[r²SCAN] interstitial O at the interfaces of SiO2 with both polar surfaces of 4H-SiC, 4.6 Å into 4H-SiC from interface 1, Si face (0001) of 4H-SiC against SiO2, bonded to 1 C + 1 Si at charge 0 and to 3 Si at charge -2 (remark: one site in one model; a metastable level in HSE06; a charge may be bound only by the small cell; the same calculation in HSE06 missed its lab check): (-1/-2) charge transition level above the VBM of 4H-SiC = 1.93 eV